Compound  Method  Remark  Electronic energy change of the reaction, ΔE [eV]  Gibbs free energy of reaction at 200 °C and 1 bar partial pressure of each gas [eV]  Gibbs free energy of reaction at 300 °C and 1 bar partial pressure of each gas [eV]  Gibbs free energy of reaction at 400 °C and 1 bar partial pressure of each gas [eV]
the reaction IrF6(g) + 2 NH3(g) → Ir(s) + N2(g) + 6 HF(g)  optB88-vdW//rev-vdW-DF2  this method missed its lab check, putting depositions too far uphill  -4.04  -6.95  -7.51  -8.07